First-principles data

crystal; case; method; remark; gas-phase electronic contribution to the activation free energy at 25 °C [kJ mol⁻¹]; continuum solvation contribution to ΔG‡ at 25 °C [kJ mol⁻¹]; zero-point vibrational energy (ZPVE) contribution to the Gibbs energy of activation at 25 °C [kJ mol⁻¹]; thermal contribution to the activation enthalpy (excluding zero-point energy) at 25 °C [kJ mol⁻¹]; entropic contribution (−TΔS‡) to the Gibbs free energy of activation at 25 °C [kJ mol⁻¹]
aqueous cleavage of the Si-Si bond of Si(OSiH3)(SiH3)(OH)-SiH3 (a cluster model of silicon with oxygen) by F⁻; 3 further explicit waters, etchant at 1 mol/L, associative path; ωB97M-V/SMD//B3LYP-D4; this method missed its lab check; -80.2; 55.0; 13.4; -3.9; 64.2
reaction of F⁻(aq) with the low-k SiOCH model cluster SiF3-CH3 that breaks the Si–C bond; 2 further explicit waters, etchant at 1 mol/L, associative path; ωB97M-V/SMD//B3LYP-D4; this method missed its lab check; 153.8; -21.4; -9.5; -4.1; 11.2
attack of aqueous HF2⁻ on SiGe beneath its native oxide (modeled by the Ge(OSiH3)3-SiH3 cluster) with rupture of the Ge–Si bond; 3 further explicit waters, etchant at 1 mol/L, associative path; ωB97M-V/SMD//B3LYP-D4; "this method missed its lab check; B3LYP-D4 and ωB97M-V disagree, so the saddle may be misplaced; ωB97M-V's barriers for Ge and SiGe are far above those from measured etch rates"; 42.2; 50.3; 9.1; -3.9; 67.0
reaction of F⁻(aq) with the silicon nitride model cage Si4(NH)6 that breaks the Si–N bond of SiH-NH at one corner (remaining corners terminated with H); 3 further explicit waters, etchant at 1 mol/L, associative path; ωB97M-V/SMD//B3LYP-D4; "this method missed its lab check; ωB97M-V's Si-N barriers are far below those from measured etch rates"; -65.2; 40.0; 16.5; -4.9; 66.6
aqueous cleavage of the Sc-N bond of Sc(OH)2(H2O)-NHSc(OH)2(H2O) (a cluster model of ScN) by H2O2 (keeping its O-O bond); 3 further explicit waters, etchant at 1 mol/L, a path on which the metal first binds the new group; ωB97M-V/SMD//B3LYP-D4; "this method missed its lab check; the metal has fewer neighbors than in many solids, so may react far more easily than its film; the metal may hold too few waters; ωB97M-V's barriers on metals are below measured ones; forms with a further bridge, which can be much lower, were left out"; 60.3; -9.7; 2.4; -4.3; 9.8
aqueous cleavage of the Sb-O bond of Sb(OH)2-OSb(OH)2 (a cluster model of the native oxide of a III-V compound of Sb) by HCl; 3 further explicit waters, etchant at 1 mol/L, its parts already together, associative path; ωB97M-V/SMD//B3LYP-D4; this method missed its lab check; 7.3; 24.8; -8.8; -4.5; 8.9
the aqueous oxidation of the Ga-As bond of Ga(OH)2(H2O)-AsH2 (a cluster model of GaAs) by HO2⁻; 3 further explicit waters, etchant at 1 mol/L, multistep oxidation; ωB97M-V/SMD//B3LYP-D4; "this method missed its lab check; leaves out a competing branch in which the oxidant splits; B3LYP-D4 and ωB97M-V disagree, so the saddle may be misplaced; probably too high, as this functional overestimates saddles with a long O-O bond; the metal has fewer neighbors than in many solids, so may react far more easily than its film; the metal may hold too few waters; ωB97M-V's barriers on metals are below measured ones"; 135.0; -19.3; -11.1; 2.8; -5.8
the aqueous cleavage of the Si-N bond of Si(CH3)(OH)2-NHSiH3 (a cluster model of SiCN) by water; 3 further explicit waters, in pure water, associative path; ωB97M-V/SMD//B3LYP-D4; "this method missed its lab check; ωB97M-V's Si-N barriers are far below those from measured etch rates"; 41.4; -5.9; 12.6; -4.9; 56.3
oxidative attack of CH3C(O)OOH on the Ge–H bond of the SiGe model cluster GeH(SiH3)F-H in aqueous solution; 3 further explicit waters, etchant at 1 mol/L, multistep oxidation; ωB97M-V/SMD//B3LYP-D4; "this method missed its lab check; B3LYP-D4 and ωB97M-V disagree, so the saddle may be misplaced; probably too high, as this functional overestimates saddles with a long O-O bond; ωB97M-V's barriers for Ge and SiGe are far above those from measured etch rates"; 77.2; 7.6; -2.4; 2.6; 45.2
aqueous oxidation of the Si-H bond of Si-H at a corner of a ten-atom cage cut from silicon and capped with H, as on a (111) face (a cluster model of silicon) by peracetic acid; 3 further explicit waters, etchant at 1 mol/L, one-step oxidation; ωB97M-V/SMD//B3LYP-D4; "this method missed its lab check; B3LYP-D4 and ωB97M-V disagree, so the saddle may be misplaced; probably too high, as this functional overestimates saddles with a long O-O bond"; 108.5; -14.6; -6.2; 3.7; 47.2
oxidation of the Ge–Si bond in the SiGe cluster model GeHF2-SiH3 by HO2⁻ in water; 3 further explicit waters, etchant at 1 mol/L, multistep oxidation; ωB97M-V/SMD//B3LYP-D4; "this method missed its lab check; ωB97M-V's barriers for Ge and SiGe are far above those from measured etch rates"; 25.0; 32.8; -1.9; -2.2; 6.0
wet-chemical Si-H bond oxidation by aqueous H2O2 in a Si(GeH3)3-H cluster representing SiGe; 3 further explicit waters, etchant at 1 mol/L, multistep oxidation; ωB97M-V/SMD//B3LYP-D4; this method missed its lab check; 67.3; 32.2; -5.3; 1.8; 50.3
the aqueous cleavage of the Ga-N bond of Ga(OH)2(H2O)-NHGa(OH)2(H2O) (a cluster model of GaN) by H2O2 (keeping its O-O bond); 3 further explicit waters, etchant at 1 mol/L, a path on which the metal first binds the new group; ωB97M-V/SMD//B3LYP-D4; "this method missed its lab check; the metal has fewer neighbors than in many solids, so may react far more easily than its film; the metal may hold too few waters; ωB97M-V's barriers on metals are below measured ones; forms with a further bridge, which can be much lower, were left out"; 46.1; 26.1; -5.0; -0.4; 1.6
the aqueous oxidation of the Si-Ge bond of SiH2(OH)-GeH3 (a cluster model of SiGe) by peracetic acid; 3 further explicit waters, etchant at 1 mol/L, multistep oxidation; ωB97M-V/SMD//B3LYP-D4; "this method missed its lab check; ωB97M-V's barriers for Ge and SiGe are far above those from measured etch rates"; 36.1; -9.1; 4.3; 1.7; 48.1
H3PO4-assisted hydrolysis of the Si–N bond in the SiCN cluster model Si(NH2)3-NHCH3 in aqueous solution; 3 further explicit waters, etchant at 1 mol/L, associative path; ωB97M-V/SMD//B3LYP-D4; "this method missed its lab check; probably overstates the barrier, as another protonated group would leave first; another path, with a much lower barrier, may be taken instead; ωB97M-V's Si-N barriers are far below those from measured etch rates"; -9.1; 65.0; -9.3; 1.2; -4.0
aqueous cleavage of the Si-O bond of Si(OH)3-OH by OH⁻; 3 further explicit waters, etchant at 1 mol/L, associative path; ωB97M-V/SMD//B3LYP-D4; this method missed its lab check; 37.6; 12.8; -3.0; -1.5; 3.5
the aqueous cleavage of the Si-O bond of SiH(OH)2-OSiH3 (a cluster model of hydrogen silsesquioxane) by OH⁻; 3 further explicit waters, etchant at 1 mol/L, associative path; ωB97M-V/SMD//B3LYP-D4; this method missed its lab check; 45.4; 9.5; -5.3; -2.5; 4.4
Ge–H bond cleavage by H2O in the Ge(SiH3)F2–H cluster model of SiGe in aqueous solution; 3 further explicit waters, in pure water, associative path; ωB97M-V/SMD//B3LYP-D4; "this method missed its lab check; ωB97M-V's barriers for Ge and SiGe are far above those from measured etch rates"; 66.2; 14.9; -6.0; -0.4; 44.2
aqueous Si-Br scission on post-halogen-etch Si (SiH2(SiH3)-Br cluster) with F⁻ as the attacking species; 3 further explicit waters, etchant at 1 mol/L, associative path; ωB97M-V/SMD//B3LYP-D4; "this method missed its lab check; rough, as its top isn't a saddle"; -58.1; 33.9; 5.1; 1.5; 48.3
Si-Si oxidation in SiH(SiH3)2-SiH3 (Si cluster model) by aqueous H2O2 + NH3; 3 further explicit waters, etchant at 1 mol/L, its parts already together, multistep oxidation; ωB97M-V/SMD//B3LYP-D4; this method missed its lab check; 61.0; -39.1; 8.6; -1.1; 58.0
Cl⁻ attack on a Ti(OH)3-OTi(OH)3 cluster representing TiO2 with Ti–O bond rupture in aqueous medium; 3 further explicit waters, etchant at 1 mol/L, a path on which the metal first binds the new group; ωB97M-V/SMD//B3LYP-D4; "this method missed its lab check; the metal has fewer neighbors than in many solids, so may react far more easily than its film; the metal may hold too few waters; ωB97M-V's barriers on metals are below measured ones; forms with a further bridge, which can be much lower, were left out"; 73.4; -19.1; 0.4; -1.1; 3.1
aqueous oxidation of the Si-C bond of Si(OH)3-CH2SiH3 (a cluster model of SiC or SiCO) by H2O2; 3 further explicit waters, etchant at 1 mol/L, multistep oxidation; ωB97M-V/SMD//B3LYP-D4; this method missed its lab check; 68.0; 38.9; 2.4; -2.2; 57.2
the aqueous cleavage of the Si-Ge bond of Si(OH)3-GeH3 (a cluster model of SiGe) by HF2⁻; 3 further explicit waters, etchant at 1 mol/L, associative path; ωB97M-V/SMD//B3LYP-D4; "this method missed its lab check; ωB97M-V's barriers for Ge and SiGe are far above those from measured etch rates"; -96.9; 71.5; 12.4; -1.3; 54.5
wet-chemical oxidation of the Si-H bond in SiH2F-H with aqueous PAA (peracetic acid); 3 further explicit waters, etchant at 1 mol/L, multistep oxidation; ωB97M-V/SMD//B3LYP-D4; this method missed its lab check; 81.6; -37.4; 0.3; -0.7; 45.0